Calculated properties

AlTa₃ (Immm) | LAK | density of states N(E) averaged over approximately EF ± 0.2 eV: 0.669 states/eV per atom | avg. Fermi velocity vF: 3.687 10⁵ m/s
Ag9Cu (C2/m), at 16 GPa | GGA-PBEsol | density of states N(E) averaged over approximately EF ± 0.2 eV: 0.237 states/eV per atom
Ti4NbGa3 (I4/mmm) | LAK | density of states N(E) averaged over approximately EF ± 0.2 eV: 0.442 states/eV per atom
Fe₂CoPd (Cmmm), (001) in-plane biaxial strain of +1.5% | GGA-PBEsol | density of states N(E) averaged over approximately EF ± 0.2 eV: 0.741 states/eV per atom | spin polarization ratio near the Fermi energy: -59.10 % | largest single-site spin moment (m_max): 2.824 μ_B | half-trace of the in-plane stress tensor (compression negative): 4.678 GPa